Computed values

| Compound | Space group | System | Method | Remark | Result | expt. |
|---|---|---|---|---|---|---|
| Cu | Fm-3m | (110) surface, 10.1 Å film | GGA-PBE | doubtful: it includes the strain energy of another functional's geometry | E_surf 1.49 J/m^2 | Cu (Fm-3m): mean surface energy 1.65 J/m² |
| HgTe | F-43m | (110) surface, 13.8 Å film | GGA-PBEsol | - | E_surf 0.18 J/m^2 | - |
| C54 titanium disilicide | Fddd | - | BLYP | - | D(E) averaged from about 0.2 eV below to about 0.2 eV above EF 0.369 states/eV per atom | - |
| MoRu | P-6m2 | (11-20) surface, 6.9 Å film | GGA-PBE | - | D(E) averaged from about 0.2 eV below to about 0.2 eV above EF 1.261 states/eV per atom | - |